Simulation summary

r²SCAN+rVV10 predicts that MoOCl4 on O-precovered Ru(0001) (quarter monolayer, hcp hollows, 2×2 periodicity) (intact molecule, surface coverage 0.99 nm^-2) (remark: at best metastable, as a reacted form is lower in r2SCAN+rVV10) has a net charge of the adsorbed species by Bader partitioning of -0.66 e and an adsorbate-induced work-function shift, Δφ of 0.74 eV.